Simulation summary

crystal & system & functional & remark & result \\
\hline
clean Si(001)-2×1 & band of the Si-C stretch of CH3 bonded to Si (mixed with the wag of SiH2 bonded to C and Si; one mode per cell) at the reacting site after the step SiH3CH3(g) → SiH2CH3* + H* (at the two atoms of one dimer (bare Si and bare Si)), 2.4 nm² cell & PBEsol & not checked against measurements; the product may have lower forms & infrared intensity I⊥ (per cell, field perpendicular to the surface plane) 12 km/mol \\
α-cristobalite SiO2(101) with 4.9 single silanols per nm² & band of the antisymmetric Hf-O stretch of O bonded to C and Hf (one mode per cell) at the reacting site after the step O-H* + Hf(OMe)4 → O-Hf(OMe)3* + MeOH, 1.6 nm² cell & PBEsol & not checked against measurements; the product may have lower forms; less sure, as it couples to atoms that were held; rough, from few k-points & in-plane infrared intensity Ix + Iy per cell 280 km/mol \\
β-Si3N4(0001) with 6.0 NH2 and 6.0 NH per nm² & band of the wag of NH2 bonded to two Si (one mode per cell) at the reacting site before the step N-MoCl4* + NH3 → N-MoCl3(NH2)* + HCl (earlier: MoCl5 binds at N-H and loses Cl as HCl; one surface proton had also moved), 1.5 nm² cell & r²SCAN+rVV10 & not checked against measurements & infrared intensity I⊥ (per cell, field perpendicular to the surface plane) 11 km/mol \\